Simulation summary

Ni4GeS8 (F-43m) by PET-OMat-S (machine-learned potential) (remark: without LO-TO splitting) -> ω$_{max}$(Γ) 322 cm-1
trigonal ordered Ga$_{0.75}$Al$_{0.25}$P$_{0.875}$As$_{0.125}$ (P3m1, No. 156) by PET-OMat-S (machine-learned potential) (remark: without LO-TO splitting) -> ω$_{max}$(Γ) 441 cm-1
tetragonal W$_{2}$MoV$_{3}$Si$_{3}$ (I4mm, No. 107) by PET-MAD-S 1.6 (machine-learned potential) (remark: without LO-TO splitting) -> ω$_{max}$(Γ) 378 cm-1
cubic VCoSi (F-43m, No. 216), ε_[001] = +3%, uniaxial by PBEsol (remark: without LO-TO splitting) -> ω$_{max}$(Γ) 373 cm-1
trigonal CoCuAl (P3m1, No. 156) by PBEsol (remark: without LO-TO splitting) -> ω$_{max}$(Γ) 337 cm-1
orthorhombic ordered Ta$_{0.25}$Nb$_{0.75}$Se$_{2}$ (Cmmm, No. 65) by PBEsol (remark: without LO-TO splitting) -> ω$_{max}$(Γ) 282 cm-1
orthorhombic titanium monosilicide (Cmmm, No. 65), uniaxial strain ∥ [001]: -2.4%, transverse dimensions constant by PET-MAD-S 1.6 (machine-learned potential) (remark: without LO-TO splitting) -> ω$_{max}$(Γ) 390 cm-1
tetragonal Ge$_{2}$ZrSiN$_{4}$ (I-4, No. 82) by PET-OMAD-S (machine-learned potential) (remark: without LO-TO splitting) -> ω$_{max}$(Γ) 802 cm-1
fluorite-type PtSn$_{2}$, -2.4% biaxial strain in (001), no Poisson relaxation by PET-OMat-S (machine-learned potential) (remark: without LO-TO splitting) -> ω$_{max}$(Γ) 148 cm-1
Pb2ZrTiO6 (R3m) by PBE (remark: without LO-TO splitting) -> ω$_{max}$(Γ) 766 cm-1
cubic TiPdSn (F-43m, No. 216), cell parameters taken from HfPdSn by PBEsol (remark: without LO-TO splitting) -> ω$_{max}$(Γ) 189 cm-1
tetragonal MnRu$_{3}$ (P4/mmm, No. 123) by PET-OMat-S (machine-learned potential) (remark: without LO-TO splitting) -> ω$_{max}$(Γ) 238 cm-1